Calculated properties

| Crystal | Symmetry | System | Method | Vibration angle of the defect's O atom with respect to the c-axis [°] |
|---|---|---|---|---|
| 4H-SiC | P63mc | interstitial H next to interstitial O, 4H polytype, charge +1, Cs symmetry, local vibrational mode: the 7th highest of 7, in a phonon gap | r2SCAN | 14 |